DFT results

a learned potential (on structures that it relaxed and DFT didn't) gives orthorhombic CaNb₃O₆ in Immm (ion: Cu, by: interstitial, directions: 1) a copper interstitial migration energy along the most favorable pathway (machine-learning potential) of 2.999 eV.